Crystal & Symmetry & Case & Functional & Result \\
\hline
CV2 & P-3m1 & +2% equibiaxial strain in (11-20) & GFN1-xTB (tight binding) & energy relative to the unstrained cell 10.77 meV/atom; mean in-plane stress, positive in tension 4.537 GPa \\
stannite-type Cu2CdGeTe4 & - & +2% uniaxial strain parallel to [001] & DFT (PBEsol) & energy relative to the unstrained cell 1.255 meV/atom; uniaxial stress, positive in tension 0.758 GPa \\